Computed values

Heusler TiNi2In; TM; electronic density of states near the Fermi level (within about 0.2 eV) 0.855 states/eV per atom; average band velocity magnitude at E_F 2.952 10⁵ m/s
Y-Ti-Nb-Ir compound YTiNbIr2 [I-4m2, #119]; LDA; electronic density of states near the Fermi level (within about 0.2 eV) 0.670 states/eV per atom
YZnSn2 [P4/nmm], -1% biaxial strain in the (001) plane; TM; electronic density of states near the Fermi level (within about 0.2 eV) 0.402 states/eV per atom
indium gold antimonide InAu2Sb [Pm, #6], +1.5% axial strain along [010] at fixed cross-section; rev-vdW-DF2; electronic density of states near the Fermi level (within about 0.2 eV) 0.418 states/eV per atom; average band velocity magnitude at E_F 8.613 10⁵ m/s; energy difference ΔE with respect to the unstrained lattice 1.646 meV atom⁻¹; σ_uniaxial (tensile > 0) 1.388 GPa
Y2CoPtC [P4/mmm]; rSCAN; electronic density of states near the Fermi level (within about 0.2 eV) 0.434 states/eV per atom
calcium manganese arsenide CaMn2As2 [P-3m1, #164], +2% isotropic strain within the (0001) plane; r2SCAN (remark: not the ground state); electronic density of states near the Fermi level (within about 0.2 eV) 0.236 states/eV per atom; spin polarisation near the Fermi level -55.85 %; highest spin moment of any atom 4.496 Bohr magnetons; energy difference ΔE with respect to the unstrained lattice 6.664 meV atom⁻¹; mean in-plane normal stress in the tension-positive convention 2.419 GPa
Au-Ag-In compound Au3Ag2In [P-6m2, #187], +2.25% shear deformation between [11-20] and [0001]; HSE12s; electronic density of states near the Fermi level (within about 0.2 eV) 0.224 states/eV per atom; energy difference ΔE with respect to the unstrained lattice 0.421 meV atom⁻¹; shear stress component 0.401 GPa
ordered LaSn0.25Ge0.75 [Cm, #8], -2% isotropic strain within the (010) plane; PBEsol; electronic density of states near the Fermi level (within about 0.2 eV) 0.931 states/eV per atom; energy difference ΔE with respect to the unstrained lattice 9.962 meV atom⁻¹; mean in-plane normal stress in the tension-positive convention -2.832 GPa
Fe-Pt-Pd compound Fe2PtPd [Cmmm, #65]; MS0; electronic density of states near the Fermi level (within about 0.2 eV) 0.607 states/eV per atom; average band velocity magnitude at E_F 4.625 10⁵ m/s; spin polarisation near the Fermi level -44.50 %; highest spin moment of any atom 3.161 Bohr magnetons
LaCuAl2Ga [I4mm], +3% biaxial strain in the (001) plane, other dimensions held; PBEsol; electronic density of states near the Fermi level (within about 0.2 eV) 0.307 states/eV per atom; energy difference ΔE with respect to the unstrained lattice 19.37 meV atom⁻¹; mean in-plane normal stress in the tension-positive convention 5.156 GPa
Nb-Rh compound NbRh2 [Fd-3m, #227]; HSE06; electronic density of states near the Fermi level (within about 0.2 eV) 1.122 states/eV per atom
Pt-Ni compound PtNi3 [R-3m, #166], +4.5% shear deformation between [1-100] and [0001]; LDA; electronic density of states near the Fermi level (within about 0.2 eV) 1.739 states/eV per atom; average band velocity magnitude at E_F 2.506 10⁵ m/s; spin polarisation near the Fermi level -74.75 %; highest spin moment of any atom 0.677 Bohr magnetons
Cu [Fm-3m, #225]; HSE06; electronic density of states near the Fermi level (within about 0.2 eV) 0.223 states/eV per atom; average band velocity magnitude at E_F 14.55 10⁵ m/s
MoSi2-type Au2Al [I4/mmm], +1.6% uniaxial strain along [110]; HSE06; electronic density of states near the Fermi level (within about 0.2 eV) 0.210 states/eV per atom; average band velocity magnitude at E_F 13.04 10⁵ m/s; energy difference ΔE with respect to the unstrained lattice 1.069 meV atom⁻¹; σ_uniaxial (tensile > 0) 1.230 GPa
Pt-Cu compound Pt3Cu5 [R-3m, #166]; optB88-vdW (remark: doubtful); electronic density of states near the Fermi level (within about 0.2 eV) 0.456 states/eV per atom
Co-Al compound CoAl [P2_13, #198]; LDA; electronic density of states near the Fermi level (within about 0.2 eV) 0.776 states/eV per atom
Sr-Ag-La-In compound SrAgLaIn [P4mm, #99], at the lattice parameters of SrMgLaIn; r2SCAN; electronic density of states near the Fermi level (within about 0.2 eV) 0.746 states/eV per atom; isotropically averaged Drude plasma energy 3.104 eV; Drude ħω_p (ab-plane component) 3.556 eV; intraband plasma frequency ω_p (E ∥ c) 1.903 eV; mean ρ_0 × λ over crystal directions 20.94 10⁻¹⁶ Ω m²; bulk resistivity × MFP, basal plane 16.33 10⁻¹⁶ Ω m²
Mg-Sc-Ni compound MgScNi4 [F-43m, #216]; rMS-RPBEl; electronic density of states near the Fermi level (within about 0.2 eV) 0.737 states/eV per atom
CoPt2Si6 [P-3m1]; HSE06; electronic density of states near the Fermi level (within about 0.2 eV) 0.140 states/eV per atom
Zr2TiSSe5 [Cm, #8], at a pressure of 1 GPa; rVV10; electronic density of states near the Fermi level (within about 0.2 eV) 0.146 states/eV per atom
rubidium palladium fluoride Rb2PdF5 [P4/mmm, #123], -1.2% isotropic strain within the (100) plane; BLYP; electronic density of states near the Fermi level (within about 0.2 eV) 0.066 states/eV per atom
lanthanum aluminum sulfide La3AlS [Pm-3m, #221]; HSE06; electronic density of states near the Fermi level (within about 0.2 eV) 0.422 states/eV per atom; G_VRH 30.45 GPa; E_VRH 77.45 GPa; elastic tensor component C11 142.6 GPa; elastic tensor component C12 13.59 GPa; elastic tensor component C44 17.44 GPa
scandium silicide Sc2Si3 [Imm2, #44]; HSE06; electronic density of states near the Fermi level (within about 0.2 eV) 0.285 states/eV per atom
CoAgTe4 [P2/m], at 0.5 GPa; BEEF-vdW; electronic density of states near the Fermi level (within about 0.2 eV) 0.590 states/eV per atom